HSE06 run on Au2Ag7Ga2 in C2/m, (010) surface, 8.0 Å film finished: work function = 4.3 eV
vdW-DF-C09 run on barium metatitanate (BaTiO3) in Amm2, No. 38, Lu_Ba defect, Lu doping level: 25% (remark: doubtful) finished: net spin moment of the cell = 0.005 μB, largest spin moment on one atom = 0.001 μB
r²SCAN run on TaMo3Si2Ge6 in Pm, Ti substituting for Mo (next to 5 Ge and 4 Si), 1 in 6 finished: density of states within about 0.4 eV of the Fermi level = 0.343 states/eV per atom
HISS run on intermetallic FeCo2Pt(100) slab in I-4m2, No. 119, thickness t = 5.4 Å finished: work function = 4.3 eV
rVV10 run on CaSn2S5 in Pmmn, sheet, 3 layers finished: electron affinity = 5.4 eV
PET-OMat-S (machine-learned potential) run on intermetallic Co3RuCu2Al6 in I4mm, No. 107 finished: shear modulus (Hill average) = 76.22 GPa, Young's modulus (Hill average) = 195.9 GPa, highest zone-centre vibration of the computed cell = 371.3 cm⁻¹, energy of mixing from Ru2CuAl3 and Co2CuAl3 in the P4/mmm structure = 7.423 meV/atom, Poisson's ratio (Hill average) = 0.285, longitudinal speed of sound in a polycrystal = 6.366 km/s
LDA run on ScBi2Se4Cl in C2/m, No. 12 (remark: doubtful: it includes the strain energy of another functional's geometry) finished: energy of formation = -1.0 eV per atom
optPBE-vdW run on FeIr4 in C2/m, Zn substituting for Fe, 1 in 6 (remark: doubtful: it includes the strain energy of another functional's geometry) finished: substitution energy = 0.2 eV
r²SCAN run on intermetallic VCo4Ga3, (100) surface slab, ~8 Å slab cut parallel to the {110} planes of the cubic parent structure (remark: doubtful) finished: work function = 4.8 eV
HSE06 run on intermetallic Ca2RhIr3Sn4 in P-4m2, No. 115, neutral V_Sn defect (site 2 of 3), 30-atom supercell, referenced to the pure elements (remark: doubtful: it includes the strain energy of another functional's geometry) finished: defect formation energy = 2.7 eV
PBEsol run on Sr3TiAl2O9 (strontium titanium aluminum oxide) in P-3m1, No. 164, neutral V_Sr defect (site 1 of 2), simulation box of 45 atoms finished: density of states within about 0.4 eV of the Fermi level = 0.685 states/eV per atom
AM05 run on In4Al3P5Sb2 in Cm, No. 8, neutral V_In defect (site 3 of 4), 42-atom supercell, referenced to the pure elements (remark: doubtful: it includes the strain energy of another functional's geometry) finished: defect formation energy = 2.2 eV
BEEF-vdW run on intermetallic Ta2Re2W3 in Cm, No. 8 (remark: doubtful: it includes the strain energy of another functional's geometry) finished: energy of formation = -0.1 eV per atom
r²SCAN run on Ag2CdSiS3Se in Cm, No. 8, Sb_Se defect, substituted fraction x = 1/4 finished: net spin moment of the cell = 1 μB, largest spin moment on one atom = 0.251 μB
r2SCAN+SOC run on SrCu2O3 (strontium copper oxide) in Cmmm, No. 65, Au_Cu defect, substituted fraction x = 1/12 (remark: doubtful: it includes the strain energy of another functional's geometry) finished: substitution energy = 1.7 eV
r2SCAN+SOC run on La3NPBi(010) slab in P21/m, No. 11, thickness t = 6.5 Å (remark: doubtful: it includes the strain energy of another functional's geometry) finished: surface energy = 1.0 J/m²